Simulation summary

HfTiO4 (space group P-1), interstitial H, in the growth that favours it most; r²SCAN with HSE06 band edges (remark: further charges may be stable); E_form at the VBM (q = +1): -2.24 eV; E_form at the VBM (q = 0): 1.80 eV
(0 1 0) Rb2AgS3C3N3 surface (space group P21/c, #14), outermost layer Rb, subsurface N, from the bulk band edges; HSE; VBM depth below vacuum: 5.22 eV
Hf0.259Zr0.741Se2 (space group P-3m1, #164), random solid solution; r²SCAN+rVV10; formation energy: -1.56 eV per atom
(0 1 0) C2H6K3O8P surface (space group P-1, #2), outermost layer a half layer of K, subsurface H; r²SCAN+rVV10; vertical relaxation of surface potassium (negative towards the centre of the slab): -0.29 Å
ZnHgS2 (space group P-4m2, #115), point defect Al_Zn, optimal growth conditions for forming the defect; r²SCAN with HSE06 band edges; formation energy with the Fermi level at midgap: -0.30 eV
BaSr2MgSi2O8 (space group P-3m1), P on Si's site; r²SCAN with HSE06 band edges; unpaired-spin count for q = +1: 0.00; unpaired-spin count for q = 0: 1; unpaired-spin count for q = -1: 0.00
(0 0 1) Ca4SiN4 surface (space group P21/c, #14), outermost layer Ca, subsurface N; r²SCAN; surface energy per unit area: 1.00 J m-2
4H-SiC (space group P63mc), B on C's site next to Cl on C's site; HSE; M_tot (q = +2): 0 μB; M_tot (q = +1): 1 μB; M_tot (q = 0): 0 μB; M_tot (q = -1): 1 μB; M_tot (q = -2): 0 μB
(0 0 1) FeCu2Ba2F12 surface (space group P-1, #2), outermost layer a half layer of F, subsurface a half layer of F and Cu; r²SCAN; vertical relaxation of surface fluorine (negative towards the centre of the slab): -0.15 Å
Hf4Ca3SrO12 (space group Pm, #6), point defect V_O, at (0.09, 0.5, 0.49) on the 1b Wyckoff position; HSE (remark: further charges may be stable); E(2+/+) - E_VBM: 3.71 eV; E_CBM - E(2+/+): 2.36 eV; E(+/0) - E_VBM: 4.53 eV; E_CBM - E(+/0): 1.54 eV
indium gallium zinc oxide (space group P2/m, #10), (Sn_In–V_In) defect complex, long-range-ordered alloy; HSE (remark: Sn_In–v_In(+2) can rearrange into a lower defect; the host may rearrange around Sn_In–v_In(+2); a lower state of Sn_In–v_In(+2) may be missing; the host may rearrange around v_In(0)); binding energy of the complex for p-type limit, E_F = E_v (positive = bound): 0.77 eV
TaTi7C8 (space group Fm-3m, #225), neutral point defect V_C, Wyckoff position 8c at (0.25, 0.25, 0.25), C-rich limit; r²SCAN; formation energy: 0.56 eV